Computed values

PBEsol run on Ba2GaSn6 (#225), Ge substitutional on Ga, on 1 of 4 sublattice sites finished: substitution energy = 0.26 eV
HSE06 run on modified spinel O4SiZn2, Ga substitutional on Si, on 1 of 4 sublattice sites (remark: doubtful: it includes the strain energy of another functional's geometry) finished: substitution energy = 5.07 eV
SCAN+rVV10 run on Fe3Sn2Ge (P6/mmm), In substituting for Ge, 1 in 6 (remark: not the ground state; doubtful: it includes the strain energy of another functional's geometry) finished: substitution energy = 0.04 eV
r2SCAN run on AlO4W (#65), K substitutional on W, on 1 of 4 sublattice sites finished: substitution energy = 4.86 eV
r²SCAN+rVV10 run on β-AgAlO2, Ca substitutional on Ag, on 1 of 8 sublattice sites (remark: doubtful: it includes the strain energy of another functional's geometry) finished: substitution energy = -4.70 eV
rVV10 run on alpha-Bi2Te3, Ta substitutional on Bi, on 1 of 14 sublattice sites (remark: doubtful) finished: substitution energy = 1.21 eV
HSE06 run on chalcopyrite CuGaTe2, Cl substitutional on Te, on 1 of 16 sublattice sites (remark: doubtful: it includes the strain energy of another functional's geometry) finished: substitution energy = 0.93 eV
r²SCAN+D4 run on AgO3Sb (#12), Bi substitutional on Sb, on 1 of 6 sublattice sites finished: substitution energy = 2.47 eV
PBEsol run on Pb3S3Sn2Te2 (#8), As substitutional on S (next to 5 Pb and 1 Sn), on 1 of 9 sublattice sites (remark: doubtful) finished: substitution energy = 1.21 eV
r²SCAN+SOC run on InSc2Se (#166), Ge substitutional on In, on 1 of 7 sublattice sites (remark: doubtful: it includes the strain energy of another functional's geometry) finished: substitution energy = -0.73 eV
PET-MAD-S 1.6 (machine-learned potential) run on Ca5Mg4Sr (#123), Hf substitutional on Ca (site 2 of 3), on 1 of 20 sublattice sites finished: substitution energy = 1.85 eV
r²SCAN+SOC run on AlRuZr (#157), Sn substitutional on Al, on 1 of 9 sublattice sites (remark: doubtful: it includes the strain energy of another functional's geometry) finished: substitution energy = 0.28 eV
LDA run on BaBr3Rb (#59), Sr substitutional on Rb, on 1 of 6 sublattice sites (remark: doubtful: it includes the strain energy of another functional's geometry) finished: substitution energy = 0.50 eV
r2SCAN run on C15 Laves phase BaPt2, Fe substitutional on Pt, on 1 of 16 sublattice sites finished: substitution energy = 1.87 eV
HSE06 run on CaScTiPt2 (I-4m2), Ta substituting for Sc, 1 in 5 finished: substitution energy = 1.11 eV
r2SCAN run on BCRhY (#129), O substitutional on C, on 1 of 8 sublattice sites finished: substitution energy = -5.66 eV
rVV10 run on ZrSnS4 (P1), Ga substituting for Sn (site 1 of 2), 1 in 4 finished: substitution energy = 0.47 eV
rev-vdW-DF2 run on B4Mo2Zr (#12), W substitutional on Mo, on 1 of 10 sublattice sites (remark: doubtful: it includes the strain energy of another functional's geometry) finished: substitution energy = 0.16 eV
r²SCAN+D3(BJ) run on AsITe (#12), P substitutional on As, on 1 of 12 sublattice sites finished: substitution energy = 0.47 eV
GAM run on HfNi4Si2 (#136), Sn substitutional on Si, on 1 of 8 sublattice sites finished: substitution energy = 2.65 eV
SevenNet-0 (machine-learned potential) run on BiRhSe (#198), Pt substitutional on Rh, on 1 of 8 sublattice sites finished: substitution energy = 0.13 eV
optPBE-vdW run on Ga3In5Se6Te2 (#1), Cd substitutional on In (site 1 of 5), on 1 of 10 sublattice sites (remark: doubtful: it includes the strain energy of another functional's geometry) finished: substitution energy = 0.62 eV
PBEsol+SOC run on Al6IrLa (#123), Zr substitutional on La, on 1 of 4 sublattice sites finished: substitution energy = 1.59 eV
r²SCAN+SOC run on Hf5Si3 (#162), Pd substitutional on Hf (15-fold site), on 1 of 30 sublattice sites (remark: doubtful: it includes the strain energy of another functional's geometry) finished: substitution energy = 1.22 eV